W3MoS3Se5 (P3m1), (0001) in-plane biaxial strain of +2% by r²SCAN+D3(BJ) → V/N 20.1 Å3/atom
MgAg2SiS4 (Pmn21) by DFT-PBEsol → electron band mass 0.22 m_e
Y2ZnNiB2N2 (P-4m2) by DFT-PBEsol → bulk modulus B_0 177 GPa
2H-tungsten(IV) selenide (P63/mmc), +4.5% biaxial strain in (0001), no Poisson relaxation by r²SCAN+rVV10 → energy difference ΔE with respect to the unstrained lattice 58.77 meV atom⁻¹, ⟨σ_∥⟩ (tension positive) 9.285 GPa
manganese aluminum (Pm-3m), (111) in-plane biaxial strain of -1% by DFT-PBEsol → frequency of the lowest Γ-point optical mode (negative values denote imaginary frequencies) 340.4 cm⁻¹
Sr6SnPbNF (F-43m) by GW (G₀W₀@r²SCAN) → computed E_g^dir 0.538 eV
KNaS (P4/nmm) by DFT (LDA) → V/N 26.2 Å3/atom
Mn2InGe (P4/mmm) by rev-vdW-DF2 → V/N 14.6 Å3/atom
Ga4AlBN6 (R3) by PET-OMAD-S (machine-learned potential) → frequency of the lowest Γ-point optical mode (negative values denote imaginary frequencies) 158.0 cm⁻¹
LiZrNO (Pmmn) by AM05 → V/N 10.8 Å3/atom
Pb2IrRhN2 (Pmmm) by DFT-PBEsol (remark: without LO-TO splitting) → ω_max(Γ) 862 cm⁻¹
beta-zirconium monosilicide by DFT-r2SCAN (remark: without LO-TO splitting) → ω_max(Γ) 399 cm⁻¹
SrZnGa2Sn (Imm2) by DFT (LDA) → V/N 21.4 Å3/atom
RuGa2 (Fddd), (001) in-plane biaxial strain of +2.25% by SCAN+rVV10 → computed E_g^dir 1.209 eV
HfV3P2 (I4mm), (110) in-plane biaxial strain of -0.75% by PBEsol+DMFT → largest long-lived d-shell local moment in the paramagnetic state 0.511 μ_B, largest instantaneous d-shell magnetic moment 1.957 μ_B, ratio of the quasiparticle effective mass to the band mass 1.308
Sr2Au2PSb (Amm2) by DFT-PBEsol → N(E) within ~0.4 eV of E_F 0.287 states/eV per atom, highest Γ-point phonon frequency of the simulation cell 240.1 cm⁻¹